DFT results

Within LDA, a CuPd₂Pt₃(10-10) slab [P-3m1] (7.1 Å thin film) is found to have an average DOS within approximately ±0.2 eV of the Fermi level of 1.561 states/eV per atom.
Within rVV10, the point defect Bi_Mo (site 2 of 2) in Mo₂S₈TaV [Pmm2] (substituted fraction x = 1/4) is found to have a substitution energy E_sub of 4.78 eV.